Crystal; Symmetry; Case; Method; Remark; Threshold energy hν for an absorption coefficient of 1 per micron [eV]
La5Si3O13; P63/m, #176; gap: own, wavelength: 589, thickness: 500; r²SCAN with independent particles and r²SCAN0's gap, where absorption reaches 1 per μm; by direct transitions alone, 0.40 eV above the indirect gap; 1.99
MgNi4O8; R-3m, #166; gap: HSE06, wavelength: 496, thickness: 200; r²SCAN+U with independent particles and HSE06's gap, where absorption reaches 1 per μm; 0.57 eV above the gap; 2.51
AgCu6VMo5O24; P1, #1; -; r²SCAN+U with independent particles and r²SCAN+U's gap, where absorption reaches 1 per μm; -; 0.68
Rb2BaCr2O8; R-3m, #166; -; r²SCAN+U with independent particles and r²SCAN+U's gap, where absorption reaches 1 per μm; by direct transitions alone, 0.17 eV above the indirect gap; 3.49
Bi2TeSe2; Pnma, #62; gap: HSE06, wavelength: 589, thickness: 500; r²SCAN with independent particles and HSE06's gap, where absorption reaches 1 per μm; by direct transitions alone, 0.17 eV above the indirect gap; 1.43
Sr3GeO5; P4/ncc, #130; -; r²SCAN with independent particles and HSE06's gap, where absorption reaches 1 per μm; -; 4.71
CsMnH3; R-3m, #166; -; r²SCAN with independent particles and HSE06's gap, where absorption reaches 1 per μm; 0.39 eV above the gap; 2.42
Gd2Mo4O15; P-1, #2; -; r²SCAN+U with independent particles and r²SCAN+U's gap, where absorption reaches 1 per μm; by direct transitions alone, 0.11 eV above the indirect gap; 3.01
wolframite indium orthotantalate; P2/c, #13; gap: HSE06, wavelength: 589, thickness: 500; r²SCAN with independent particles and HSE06's gap, where absorption reaches 1 per μm; by direct transitions alone, 0.21 eV above the indirect gap; 5.52
Ti2VO5; C2/c; gap: HSE06, wavelength: 589, thickness: 30; r²SCAN+U with independent particles and HSE06's gap, where absorption reaches 1 per μm; by direct transitions alone, 0.11 eV above the indirect gap; 1.27
Cu2CdSiTe2S2; C2, #5; gap: HSE06, wavelength: 589, thickness: 500; r²SCAN with independent particles and HSE06's gap, where absorption reaches 1 per μm; -; 1.77
Cs2Se; Pnma; -; an independent-particle absorption spectrum (r²SCAN, shifted to HSE06's gap); 0.37 eV above the gap; 3.31
GePN3; P21, #4; -; r²SCAN with independent particles and HSE06's gap, where absorption reaches 1 per μm; by direct transitions alone, 0.06 eV above the indirect gap; 5.54
CaGe2O5; Pbam, #55; -; r²SCAN with independent particles and HSE06's gap, where absorption reaches 1 per μm; -; 5.11
Mn5O8; C2/m, #12; -; r²SCAN+U with independent particles and r²SCAN+U's gap, where absorption reaches 1 per μm; -; 1.59
chalcopyrite-type zinc germanium diphosphide; -; -; r²SCAN with independent particles and HSE06's gap, where absorption reaches 1 per μm; by direct transitions alone, 0.41 eV above the indirect gap; 2.34